DFT results

1. iridium (Fm-3m), [1-12] step on the (110) surface, 8-fold coordinated Ir atom (neighbors within 3.25 Å) on the stepped (7 5 -1) surface with 6.6 Å wide terraces and unreconstructed single-layer steps: GGA-PBEsol outward displacement from the bulk site (normal to the vicinal surface) -0.09 Å, mean change in its bond lengths from the bulk -1.7 %, centre of its occupied d states (relative to the Fermi level) -3.12 eV
2. Cu3Sn (Pmmn), (010) surface, D0a structure, axes b < c < a, 17.1 Å slab, relaxed in the 1×1 cell, cut between atomic planes 2.14 Å apart, with Cu and Sn outermost on both sides, for the Cu atom 0.35 Å below the outermost atom: r²SCAN outward displacement from the bulk site -0.08 Å, lateral displacement from the bulk site 0.01 Å, Bader charge -0.07 e, shortest Cu-Cu distance 2.585 Å
3. IrAl3 (P63/mmc), (11-20) surface, Na3As-type structure, 17.1 Å slab, relaxed in the 1×1 cell, cut between atomic planes 2.13 Å apart, with Ir and Al outermost on both sides, for the Al atom 2.19 Å below the outermost atom: r²SCAN outward displacement from the bulk site 0.09 Å, lateral displacement from the bulk site 0.00 Å, Bader charge 1.90 e, shortest Al-Ir distance 2.554 Å
4. Si (P63/mmc), (10-10) surface, hexagonal-diamond structure, 19.9 Å slab, relaxed in the 1×1 cell, cut between atomic planes 2.21 Å apart, for the Si atom 1.16 Å below the outermost atom: r²SCAN outward displacement from the bulk site 0.02 Å, lateral displacement from the bulk site 0.06 Å, Bader charge 0.07 e, shortest Si-Si distance 2.304 Å
5. lithium fluoride(211) slab (Fm-3m), 15.5 Å thick slab, relaxed (1×1) surface cell, cleaved between planes 0.81 Å apart, both surfaces terminated by Li and F, F atom 1.24 Å below the topmost atom: r²SCAN (remark: the clean faces are a reconstruction, which may need heat to form) outward displacement from the bulk site 0.00 Å, lateral displacement from the bulk site 0.17 Å, Bader charge -0.90 e, shortest F-Li distance 1.734 Å
6. Cu3Pt(100) slab (Pm-3m), L12, 18.4 Å thick slab, 1×1 relaxation cell, interplanar spacing at the cut 1.84 Å, Cu+Pt-terminated on one side and Cu-terminated on the other, Cu site on the Cu+Pt-terminated side, 0.01 Å beneath the topmost atom: r²SCAN outward displacement from the bulk site -0.03 Å, lateral displacement from the bulk site 0.00 Å, Bader charge 0.24 e, shortest Cu-Cu distance 2.57 Å
7. hafnia(100) slab (Pca21), polar orthorhombic structure, axes b < c < a, 15.7 Å slab, relaxed in the 1×1 cell, cut between atomic planes 0.17 Å apart, with O outermost on both sides, for the outermost O atom: r²SCAN (remark: may depend on the slab's thickness; not fully relaxed) outward displacement from the bulk site -0.15 Å, lateral displacement from the bulk site 0.21 Å, Bader charge -1.26 e, shortest O-Hf distance 1.98 Å
8. molybdenum phosphide(11-20) slab (P-6m2), WC-type structure, 16.2 Å slab, relaxed in the 1×1 cell, cut between atomic planes 1.62 Å apart, with Mo and P outermost on both sides, for the outermost P atom: r²SCAN (remark: r2SCAN probably overstates the clean faces' magnetism; may depend on the slab's thickness) outward displacement from the bulk site 0.15 Å, lateral displacement from the bulk site 0.12 Å, Bader charge -0.70 e, shortest P-Mo distance 2.441 Å, atomic magnetic moment 0.01 μB